A (001) slab of monoclinic calcium rhodium fluoride (Ca2RhF8) (space group C2/m) (8.5 Å film) was studied in DFT (r2SCAN), where its surface energy equals 0.52 J/m2.
Within hybrid DFT (HSE06), a (11-20) slab of trigonal KMnSbI6 (space group P312) (3.8 Å film) (remark: doubtful: a label or description may not fit the structure that was computed) is found to have a surface energy of 0.09 J/m2.
A (010) slab of monoclinic K2HOCl (space group P21/m) (8.3 Å film) was studied in DFT (PBEsol), where its surface energy equals 0.28 J/m2.
A (0001) slab of rhombohedral intermetallic Co3Ga2Al2 (space group R-3m) (19.2 Å film) was studied in SOGGA, where its surface energy equals 1.70 J/m2.
Within HSE03+SOC, a (0001) slab of trigonal intermetallic Rh2Pt (space group P-3m1) (13.2 Å film) (remark: doubtful: it includes the strain energy of another functional's geometry) is found to have a surface energy of 2.44 J/m2.
Within DFT (r2SCAN), a (001) slab of monoclinic aluminum bismuth sulfide (AlBiS2) (space group P2/c) (11.8 Å film) is found to have a surface energy of 0.34 J/m2.
Within SCAN+rVV10, a (100) slab of D023 MgAg3 (10.2 Å film) (remark: doubtful: it includes the strain energy of another functional's geometry) is found to have a surface energy of 1.24 J/m2.
A (110) slab of tetragonal intermetallic ZrTiCoPd (space group P4mm) (6.3 Å film) was studied in DFT (PBEsol), where its surface energy equals 1.84 J/m2.
A (100) slab of tetragonal zirconium molybdenum nitride (ZrMoN) (space group P4/nmm) (8.0 Å film) was studied in DFT (r2SCAN), where its surface energy equals 3.09 J/m2.
Within hybrid DFT (HSE06), a (001) slab of monoclinic gold tin antimonide (AuSn3Sb) (space group P21/c) (11.9 Å film) (remark: doubtful: it includes the strain energy of another functional's geometry) is found to have a surface energy of 0.37 J/m2.
The (110) surface of TaN (space group I41md) (17.4 Å film) was studied in r2SCAN+SOC (remark: doubtful: it includes the strain energy of another functional's geometry), where its surface energy equals 3.18 J/m2.
Within PET-MAD-S 1.6 (machine-learned potential), the (11-20) surface of TiRhZn (space group P-3m1) (6.5 Å film) is found to have a surface energy of 1.74 J/m2.